Computed values

Task: estimate the HSE06 result for a Zr-site vacancy in K2Zr(BO3)2 [R-3m, No. 166].
Answer: (4-/2-) charge transition level above the VBM 2.50 eV and (4-/2-) charge transition level below the CBM 2.79 eV

Q: What does HSE06 give for Si on Ga's site in ZnGaAlO4 [Imma]?
A: The (0/+) charge transition level above the VBM is 5.05 eV and the (0/+) charge transition level below the CBM is 0.05 eV.

Task: estimate the HSE06 result for Re on Mo's site next to a vacancy of S in 2H-MoS2 [P63/mmc].
Answer: (0/+) charge transition level above the VBM 0.12 eV, (0/+) charge transition level below the CBM 1.31 eV, (-/0) charge transition level above the VBM 0.79 eV and (-/0) charge transition level below the CBM 0.65 eV

Task: estimate the HSE06 result for antisite As on the S sublattice in CdIn4As4S [R3m, No. 160].
Answer: (-/0) charge transition level above the VBM 0.04 eV and (-/0) charge transition level below the CBM 0.44 eV